Calculated properties

Compound	Symmetry	Functional	Remark	Energy of mixing from Na2SnSe3 and Na2ZrSe3 in the P-1 structure [meV/atom]
Na4ZrSnSe6	P1	MACE-MPA-0 (machine-learned potential)	doubtful: the cell and its end members may not have kept one structure	18.17